Calculated properties

We ran hybrid DFT (HSE06) on a Zn substitutional on Co (Zn(Co)) in Co3CrMg2S8 [R-3m] (1 out of 6) (remark: not the ground state) and found that its computed HOMO-LUMO gap is 0.000 eV, its net spin magnetization integrated over the cell is 5 Bohr magnetons and its largest on-site spin moment is 2.897 Bohr magnetons.

We ran hybrid DFT (HSE06) on a neutral S vacancy (site 1 of 3) in Ba2Sn3S8 [C2/m] (26-atom cell) and found that its computed largest energy gap near the Fermi level is 1.445 eV and its computed HOMO-LUMO gap is 1.445 eV.

We ran hybrid DFT (HSE06) on Ba2MgS2I2 [I4/mmm] and found that its computed direct band gap is 3.630 eV.

When Al2SbBi(110) [I-42d] (13.3 Å thick film) is calculated with hybrid DFT (HSE06), the ionisation energy is 4.92 eV.

We ran hybrid DFT (HSE06) on TiAg2MgS4 [I-4] (remark: doubtful) and found that its electron effective mass m* is 1.11 mₑ.

We ran HSEsol on Be2MgP2(11-20) [P-3m1] (12.7 Å thick film) and found that its EA is 3.70 eV.

We ran hybrid DFT (HSE06) on a Li substitutional on Al (Li(Al)) in D0c AlPt3 (12.5% Li doping) and found that its density of states within about 0.4 eV of the Fermi energy is 0.496 states/eV per atom.

We ran DFT (r2SCAN) on Zr2S(11-20) [P-3m1] (10.6 Å thick film) and found that its computed bandgap energy is 0.00 eV.

We ran PET-OMat-S (machine-learned potential) on a neutral Sn-on-Al antisite defect (Sn(Al)) in Sn2AlHf5 [C2/c] (32-atom host supercell, chemical potentials taken from the elemental phases) and found that its E_f is -0.02 eV.

When Al4Co2Ru3Nb(110) [P4mm] (4.2 Å thick film) is calculated with DFT (r2SCAN) (remark: doubtful), the WF is 4.58 eV.

When Sc4As3Se [Pm-3m] is calculated with MS2, the average volume per atom is 20.4 A^3/atom.

We ran MACE-MPA-0+D3(BJ) (machine-learned potential) on Zn4Lu3YP4O4 [Pm] and found that its shear sound speed (polycrystalline) is 2.808 km s⁻¹ and its Debye temperature (elastic) is 372.1 K.

We ran DFT (r2SCAN) on a sheet of TiF [R-3m] (2 layers) and found that its WF is 4.09 eV.

We ran DFT (PBEsol) on a (110)-oriented film of CdPd (approximately 11 Å thick, with Zn on the outermost Cd sites) and found that its nearest-neighbor distance averaged over all atoms is 2.693 Å, its distance between the outermost atomic planes is 8.140 Å and its distance from a substituted site to the nearest host atom in the film is 2.635 Å.

We ran hybrid DFT (HSE06) on a Sn substitutional on Ga (Sn(Ga)) in Ga2Ag2S3Te [C2] (1 out of 8) (remark: doubtful: it includes the strain energy of another functional's geometry) and found that its substitution energy E_sub is 1.91 eV.

When MoZr3Si2 [Pmc2_1] is calculated with DFT (r2SCAN), the lattice parameter a is 3.506 Å, the b-axis lattice constant is 9.079 Å and the c-axis length is 6.971 Å.